Simulation summary

1. gaseous GaCl2(hfac), name: dichloro(hexafluoroacetylacetonato)gallium: B2GP-PLYP-D3(BJ)//ωB97X-D3(BJ) (remark: not checked against measurements) ionization energy without geometry relaxation 10.88 eV, first adiabatic ionization energy 10.25 eV, EA_v 2.06 eV, adiabatic electron affinity EA_ad 2.68 eV, anion vertical detachment energy 3.17 eV
2. diamond (carbon), complex of substitutional Si and a C vacancy (Si<sub>C</sub>–Va<sub>C</sub>), total magnetic moment 2 μB for q = 0 and 1 μB for q = -1: DD-r²SCAN (0/-) level relative to the valence band maximum 1.56 eV, (0/-) level's depth below the conduction band minimum 4.03 eV
3. amorphous indium zinc oxide with an atomic In:Zn ratio of 1:2, In atom (bonded to 6 O; 2.58 Å from the defect) at interstitial H (charge +1; as a hydroxyl; nearest metals Zn at 2.2 Å, Zn at 2.5 Å, In at 2.6 Å, In at 2.6 Å and In at 2.8 Å): HSE06 on r²SCAN geometries (remark: such values missed their lab check, which had only other elements; a learned potential made the glass) ¹¹⁵In NMR quadrupolar coupling parameter C_Q -68 MHz
4. reconstructed hydroxylated tetragonal SrTiO<sub>3</sub>(001) with SrO termination, μ2-OH bridging two Sr plus lattice OH, after adsorption of 1.7 HCl/nm², in-plane supercell area: 1.21 nm2: HSE06//r²SCAN+rVV10 (remark: a rebuilt layer, which a real surface needn't reach) valence band edge of the top half of the slab, referenced to the vacuum level -6.59 eV, E<sub>LUMO</sub> − E<sub>vac</sub> for the upper half of the slab -2.84 eV
5. bilayer of GaSe-type Ga2SeTe (Te-Ga-Ga-Se from the bottom) on SnSe2 sliding from AbC AbbA to AbC BccB stacking, bottom-up stacking notation, uppercase anions, strained into a commensurate 1×1 cell: LDA (remark: not checked against measurements) a 3.819 angstrom
6. Pca2₁ HfO<sub>2</sub> with 6.25% Sc on cation sites, compensated by vacancies on 1.56% of O sites, Hf<sub>30</sub>Sc<sub>2</sub>O<sub>63</sub> SQS supercell, one configuration, matched to the polar phase's (001) plane at +3% biaxial strain, own lowest-energy orientation: r²SCAN+rVV10 (remark: not checked against measurements) min(a<sub>pc</sub>, b<sub>pc</sub>, c<sub>pc</sub>) 4.932 angstrom, second-longest pseudocubic lattice parameter 5.169 angstrom, longest pseudocubic lattice constant 5.381 angstrom
7. θ-Al2O3 [C2/m], F on O's site next to interstitial H, charge +1, spin 1/2, on the O site with 3 Al at a mean 1.83 Å, about C1 symmetry, nucleus: Al with 3 O at 1.73 to 1.77 Å, 1 F at 1.86 Å and 1 H at 1.98 Å, 1.98 Å from the atom with the most spin: HSE06 (remark: this charge is never the stable one; the isotropic part lacks core polarization) principal ²⁷Al hyperfine coupling of smallest magnitude 42.2 MHz, aluminum-27 A-tensor principal value ranked second by magnitude 42.8 MHz, aluminum-27 A-tensor principal value with the largest magnitude 74.5 MHz
8. six-coordinated surface site of GaF<sub>3</sub>(01-12), reaction Ga* + 3 F* + 3 HBr(g) → Ga vacancy + GaBr3(g) + 3 HF(g) at a top Ga atom (originally bonded to 6 F), in-plane supercell area: 2.01 nm2: ωB97M-V//r²SCAN+rVV10 (remark: r2SCAN+rVV10 missed its lab check on which materials etch) overall reaction energy, normalised to the number of atoms removed 2.80 eV